DFT results

defect pyrochlore Ru₄Pb₄O₁₃, element: O
functional: r²SCAN
avg. E_bind of interstitial O: -0.350 eV/atom
volume increase of the O-filled structure relative to the unfilled host: 1.3 %
energy of the O-filled structure relative to competing phases: 25 meV/atom

PaGaO₄ in I4₁/a, neutral O monovacancy
functional: HSE
change in net magnetic moment per vacancy: 0.00 μB

CuScTi2N4 in P-3m1, (01-12) surface
functional: r²SCAN
ionization energy: 4.4 eV

Al₅Ti₃(001) surface in C2/m
functional: r²SCAN
E_vac − E_F: 4.5 eV

Ni₄CuO₅ in Pnnm
functional: r2SCAN+U
ΔH_f: -1.1 eV/atom

RuC₁₆S₇F₄₈ in Cm
functional: r2SCAN+rVV10
ΔH_f: -1.1 eV/atom

Ni3Rh3Ge2As2 in Amm2
functional: r²SCAN
V/N: 15 Å³ per atom

Pd₈Ti in I4/mmm
functional: r²SCAN
bulk modulus: 189 GPa

Ni24Pt7AuGe30SiB in P1, (001) surface, no spin
functional: r²SCAN
surface energy σ: 1.3 J m⁻²

SrH₂S₃ in P2₁
functional: r2SCAN+rVV10
ρ: 2.83 g cm⁻³
E_compound − E_competing phases: 76 meV/atom
crystal binding energy relative to isolated atoms: 3.49 eV/atom

Ga₄Fe₁₀Te₃ in P6₃/m
functional: r²SCAN
ρ: 7.63 g cm⁻³
E_compound − E_competing phases: 138 meV/atom
crystal binding energy relative to isolated atoms: 3.86 eV/atom
total DOS at the Fermi energy: 0.40 per eV per atom

SnGaI₃ in R3̄
functional: r2SCAN+rVV10
V/N: 40 Å³ per atom

MgO in P63/mmc
functional: r²SCAN
electronic dielectric permittivity ε_el (r2SCAN meta-GGA): 3.00
experiment: MgO (Fm-3m): electronic permittivity = 2.95 (square of refractive index)

tungsten disilicide(041) surface in C2/m
functional: r²SCAN
surface energy σ: 2.1 J m⁻²

PaCu₂CsSe₄ in C2/m
functional: r²SCAN
theoretical bandgap: 0.7 eV

Re₄TiSi₅ in Cmmm
functional: r²SCAN
ΔH_f: -0.5 eV/atom